At the r²SCAN+rVV10+SOC level, a neutral interstitial N atom (N(i)) in tetragonal Sc8SnSb5 [I-4] (28-atom simulation cell, with respect to the elemental phases) (remark: doubtful: it includes the strain energy of another functional's geometry) shows a formation energy of -0.78 eV.
At the HSE06 hybrid DFT level, the neutral Pt vacancy (V(Pt)) (9-fold site) in monoclinic YPt3P [Pm] (30-atom simulation cell, with respect to the elemental phases) (remark: doubtful: it includes the strain energy of another functional's geometry) shows a formation energy of 2.07 eV.
At the r2SCAN meta-GGA level, a neutral Ni antisite on the Au site (Ni(Au)) (next to 8 Au and 4 Ni) in tetragonal MoNiAu2 [P4mm] (32-atom simulation cell, with respect to the elemental phases) shows a formation energy of 0.33 eV.
According to HSE06 hybrid DFT, the neutral Au vacancy (V(Au)) (next to 12 Au) in tetragonal Au4Cu [I4/mmm] (25-atom cell, Au-rich growth conditions) (remark: doubtful: it includes the strain energy of another functional's geometry) has a formation energy of 0.53 eV.